{"compound": "MgCd2Zn3O6 (magnesium cadmium zinc oxide)", "space_group": "P3m1", "method": "DFT (PBEsol)", "remark": "without LO-TO splitting", "maximum zone-center phonon frequency (no LO-TO splitting) [cm⁻¹]": 579}
{"compound": "Bi2STeCl2", "space_group": "P3m1", "system": "+2% axial strain along [0001] at fixed cross-section", "method": "r2SCAN+D3(BJ)", "remark": "without LO-TO splitting", "maximum zone-center phonon frequency (no LO-TO splitting) [cm⁻¹]": 248}
{"compound": "GaBNAs", "space_group": "P-6m2", "method": "MACE-MPA-0+D3(BJ) (machine-learned potential)", "remark": "doubtful: it relaxed to a cell whose proportions differ from the given one's by over 8%; without LO-TO splitting", "maximum zone-center phonon frequency (no LO-TO splitting) [cm⁻¹]": 616}
{"compound": "AlBN2", "space_group": "R3m", "method": "DFT (PBEsol)", "remark": "without LO-TO splitting", "maximum zone-center phonon frequency (no LO-TO splitting) [cm⁻¹]": 1151}